Calculated properties

r²SCAN gives MnAsO4·H2O [C2/c] a magnetic moment of 0.00 μB per atom.
r2SCAN+U+rVV10 gives hexagonal Cl$_9$Fe$_2$Tl$_3$ [P6$_3$mc] a magnetic moment of 0.00 μB per atom.
PBE predicts that tetragonal Ba$_3$Bi$_2$Mg [P4/mmm] has a magnetic moment of 0.00 μB per atom.
LAK gives orthorhombic PRb [P2$_1$2$_1$2$_1$] a magnetic moment of 0.00 μB per atom.
r2SCAN+rVV10 gives monoclinic O$_5$Sb$_2$ [C2/c] a magnetic moment of 0.00 μB per atom.
r2SCAN+D4 gives tetragonal B$_2$H$_2$O$_4$Zr [P$\bar{4}$m2] a magnetic moment of 0.00 μB per atom.
PBE predicts that tetragonal BaSb [P4$_1$2$_1$2] has a magnetic moment of 0.00 μB per atom.
PBE gives LaLu2BiO6 [Pmn21] a magnetic moment of 0.00 μB per atom.